First-principles data

## gas-phase reaction PH2(NEtMe) → PH2(NHMe) + C2H4
transition-state theory on r²SCAN-D4//PBE0-D3(BJ) results
remark: not checked against measurements
log10 of the high-pressure rate constant in s⁻¹ (200 °C): -16.9
log10 of the high-pressure rate constant in s⁻¹ (300 °C): -11.6
log10 of the high-pressure rate constant in s⁻¹ (400 °C): -7.9

## gas-phase reaction GaH2(NHtBu) → GaH2(NH2) + Me2C=CH2
transition-state theory on ωB97M-V//PBE0-D3(BJ) results
remark: not checked against measurements
log10 of the high-pressure rate constant in s⁻¹ (200 °C): -20.5
log10 of the high-pressure rate constant in s⁻¹ (300 °C): -14.5
log10 of the high-pressure rate constant in s⁻¹ (400 °C): -10.3

## gas-phase reaction WO2(NMe2)2 → WO2H(NMe2) + MeN=CH2
transition-state theory on CCSD(T)//PBE0-D3(BJ) results
remark: not checked against measurements
log10 of the high-pressure rate constant in s⁻¹ (200 °C): -10.4
log10 of the high-pressure rate constant in s⁻¹ (300 °C): -6.3
log10 of the high-pressure rate constant in s⁻¹ (400 °C): -3.4

## gas-phase reaction Li(OEt) → LiH + MeCHO
transition-state theory on ωB97M(2)//PBE0-D3(BJ) results
remark: not checked against measurements; the saddle lies below the separated products
log10 of the high-pressure rate constant in s⁻¹ (200 °C): -5.0
log10 of the high-pressure rate constant in s⁻¹ (300 °C): -1.0
log10 of the high-pressure rate constant in s⁻¹ (400 °C): 1.7

## gas-phase reaction SiH3Br → SiH2 + HBr
transition-state theory on ωB97M-V//PBE0-D3(BJ) results
remark: not checked against measurements; the saddle lies below the separated products
log10 of the high-pressure rate constant in s⁻¹ (200 °C): -17.4
log10 of the high-pressure rate constant in s⁻¹ (300 °C): -11.7
log10 of the high-pressure rate constant in s⁻¹ (400 °C): -7.8

## gas-phase reaction Sb(iBu)3 → SbH(iBu)2 + Me2C=CH2
transition-state theory on PBE0-D3(BJ) results
remark: not checked against measurements
log10 of the high-pressure rate constant in s⁻¹ (200 °C): -13.3
log10 of the high-pressure rate constant in s⁻¹ (300 °C): -8.5
log10 of the high-pressure rate constant in s⁻¹ (400 °C): -5.1

## the gas-phase reaction BH2(NEtMe) → BH3 + MeN=CHMe
transition-state theory on ωB97M(2)//PBE0-D3(BJ) results
remark: not checked against measurements; the saddle lies below the separated products
log10 of the high-pressure rate constant in s⁻¹ (200 °C): -10.3
log10 of the high-pressure rate constant in s⁻¹ (300 °C): -6.1
log10 of the high-pressure rate constant in s⁻¹ (400 °C): -3.2

## gas-phase reaction AlH2(vinyl) → AlH + C2H4
transition-state theory on ωB97M-V results
remark: not checked against measurements
log10 of the high-pressure rate constant in s⁻¹ (200 °C): -17.9
log10 of the high-pressure rate constant in s⁻¹ (300 °C): -12.5
log10 of the high-pressure rate constant in s⁻¹ (400 °C): -8.6

## the gas-phase reaction TiCl3(StBu) → TiCl3(SH) + Me2C=CH2
transition-state theory on ωB97M-V results
remark: not checked against measurements; a lower saddle may have been missed
log10 of the high-pressure rate constant in s⁻¹ (200 °C): -2.2
log10 of the high-pressure rate constant in s⁻¹ (300 °C): 0.6
log10 of the high-pressure rate constant in s⁻¹ (400 °C): 2.6

## gas-phase reaction SiH3(OCH2CF3) → SiH2 + CF3CH2OH
transition-state theory on PBE0-D3(BJ) results
remark: not checked against measurements; the saddle lies below the separated products
log10 of the high-pressure rate constant in s⁻¹ (200 °C): -21.0
log10 of the high-pressure rate constant in s⁻¹ (300 °C): -14.9
log10 of the high-pressure rate constant in s⁻¹ (400 °C): -10.7

## the gas-phase reaction SiH3(NsBu2) → SiH(NsBu2) + H2
transition-state theory on ωB97M(2)//PBE0-D3(BJ) results
remark: not checked against measurements
log10 of the high-pressure rate constant in s⁻¹ (200 °C): -15.5
log10 of the high-pressure rate constant in s⁻¹ (300 °C): -10.4
log10 of the high-pressure rate constant in s⁻¹ (400 °C): -6.9

## gas-phase reaction AgEt → AgH + C2H4
transition-state theory on PBE0-D3(BJ) results
remark: not checked against measurements
log10 of the high-pressure rate constant in s⁻¹ (200 °C): -12.2
log10 of the high-pressure rate constant in s⁻¹ (300 °C): -7.8
log10 of the high-pressure rate constant in s⁻¹ (400 °C): -4.7

## gas-phase reaction SiH3(nBu) → SiH2 + butane
transition-state theory on ωB97M-V//PBE0-D3(BJ) results
remark: not checked against measurements
log10 of the high-pressure rate constant in s⁻¹ (200 °C): -18.9
log10 of the high-pressure rate constant in s⁻¹ (300 °C): -13.2
log10 of the high-pressure rate constant in s⁻¹ (400 °C): -9.2

## the gas-phase reaction Ta(O)Et3 → Ta(O)HEt2 + C2H4
transition-state theory on ωB97M-V results
remark: not checked against measurements; the saddle lies below the separated products
log10 of the high-pressure rate constant in s⁻¹ (200 °C): -2.1
log10 of the high-pressure rate constant in s⁻¹ (300 °C): 0.3
log10 of the high-pressure rate constant in s⁻¹ (400 °C): 2.0

## gas-phase reaction VO(OiPr)3 → V(O)H(OiPr)2 + Me2CO
transition-state theory on ωB97M-V//PBE0-D3(BJ) results
remark: not checked against measurements
log10 of the high-pressure rate constant in s⁻¹ (200 °C): -7.4
log10 of the high-pressure rate constant in s⁻¹ (300 °C): -3.6
log10 of the high-pressure rate constant in s⁻¹ (400 °C): -0.9

## gas-phase reaction InCl2(OEt) → InHCl2 + MeCHO
transition-state theory on ωB97M-V//PBE0-D3(BJ) results
remark: not checked against measurements
log10 of the high-pressure rate constant in s⁻¹ (200 °C): -0.1
log10 of the high-pressure rate constant in s⁻¹ (300 °C): 2.3
log10 of the high-pressure rate constant in s⁻¹ (400 °C): 4.0

## gas-phase reaction TiCl3(NEt2) → TiCl3(NHEt) + C2H4
transition-state theory on ωB97M-V//PBE0-D3(BJ) results
remark: not checked against measurements
log10 of the high-pressure rate constant in s⁻¹ (200 °C): -19.1
log10 of the high-pressure rate constant in s⁻¹ (300 °C): -13.3
log10 of the high-pressure rate constant in s⁻¹ (400 °C): -9.2

## the gas-phase reaction Si(NMe2)3(OiPr) → SiH(NMe2)3 + Me2CO
transition-state theory on r²SCAN-D4//PBE0-D3(BJ) results
remark: not checked against measurements
log10 of the high-pressure rate constant in s⁻¹ (200 °C): -17.2
log10 of the high-pressure rate constant in s⁻¹ (300 °C): -11.8
log10 of the high-pressure rate constant in s⁻¹ (400 °C): -8.1

## gas-phase reaction Pb(NEt2)2 → PbH(NEt2) + EtN=CHMe
transition-state theory on ωB97M(2)//PBE0-D3(BJ) results
remark: not checked against measurements
log10 of the high-pressure rate constant in s⁻¹ (200 °C): 0.1
log10 of the high-pressure rate constant in s⁻¹ (300 °C): 2.4
log10 of the high-pressure rate constant in s⁻¹ (400 °C): 4.1

## gas-phase reaction Si(NHEt)(NMe2)3 → SiH(NMe2)3 + HN=CHMe
transition-state theory on ωB97M(2)//PBE0-D3(BJ) results
remark: not checked against measurements
log10 of the high-pressure rate constant in s⁻¹ (200 °C): -22.9
log10 of the high-pressure rate constant in s⁻¹ (300 °C): -16.7
log10 of the high-pressure rate constant in s⁻¹ (400 °C): -12.3

## gas-phase reaction GaH2(NHMe) → GaH3 + HN=CH2
transition-state theory on CCSD(T)//PBE0-D3(BJ) results
remark: not checked against measurements
log10 of the high-pressure rate constant in s⁻¹ (200 °C): -5.3
log10 of the high-pressure rate constant in s⁻¹ (300 °C): -2.1
log10 of the high-pressure rate constant in s⁻¹ (400 °C): 0.2

## the gas-phase reaction Hf(MeCp)(NMe2)3 → Hf(MeCp)H(NMe2)2 + MeN=CH2
transition-state theory on PBE0-D3(BJ) results
remark: not checked against measurements
log10 of the high-pressure rate constant in s⁻¹ (200 °C): -10.2
log10 of the high-pressure rate constant in s⁻¹ (300 °C): -6.3
log10 of the high-pressure rate constant in s⁻¹ (400 °C): -3.4

## the gas-phase reaction BH2(NEt2) → BH2(NHEt) + C2H4
transition-state theory on r²SCAN-D4//PBE0-D3(BJ) results
remark: not checked against measurements
log10 of the high-pressure rate constant in s⁻¹ (200 °C): -23.3
log10 of the high-pressure rate constant in s⁻¹ (300 °C): -16.7
log10 of the high-pressure rate constant in s⁻¹ (400 °C): -12.0

## gas-phase reaction PH2(OH) → PH + H2O
transition-state theory on r²SCAN-D4//PBE0-D3(BJ) results
remark: not checked against measurements; the products need a change of spin
log10 of the high-pressure rate constant in s⁻¹ (200 °C): -15.5
log10 of the high-pressure rate constant in s⁻¹ (300 °C): -10.4
log10 of the high-pressure rate constant in s⁻¹ (400 °C): -6.8